Computed values

Within TPSS, ZrScInAl [I4/mmm] (remark: doubtful: it includes the strain energy of another functional's geometry) is found to have an alloy formation enthalpy from the P4/mmm parent compounds Zr₂InAl and Sc₂InAl of 20.33 meV per atom.

Within WC, intermetallic Zr₃ScIn₂Al₂ [I4mm, tetragonal] (remark: doubtful: it includes the strain energy of another functional's geometry) is found to have an alloy formation enthalpy from the P4/mmm parent compounds Zr₂InAl and Sc₂InAl of 8.483 meV per atom.

Within WC, intermetallic ZrSc₃In₂Al₂ [I4mm, tetragonal] (remark: doubtful: it includes the strain energy of another functional's geometry) is found to have an alloy formation enthalpy from the P4/mmm parent compounds Zr₂InAl and Sc₂InAl of 9.797 meV per atom.